Computed values

Si(110)–SiO₂ interface, Si dangling bond (backed by three Si, a centre of the Pb family) (charge +1; 1.0 Å into the Si from the interface; nearest its centre are Si at 0.0 Å, Si at 2.3 Å and Si at 2.3 Å) in a stack by PBEsol on HSE06 geometries (remark: atoms' shifts narrowly missed their lab check; one small model of the interface) → change in initial-state Si 2p binding energy caused by the defect at one atom 4.0 Å from its centre 0.39 eV, change in initial-state Si 2p binding energy caused by the defect at one atom 4.1 Å from its centre 0.35 eV